In3Al2N4Sb (R3m) / DFT (PBEsol) / density of states within about 0.2 eV of the Fermi level 0.123 states/eV per atom
Ag3Pt5 (R-3m) / DFT-LDA / density of states within about 0.2 eV of the Fermi level 0.728 states/eV per atom